First-principles data

Calculations on CoRhAu (P4/nmm, no. 129) with DFT (PBEsol) yield a V/N of 13.8 A^3/atom.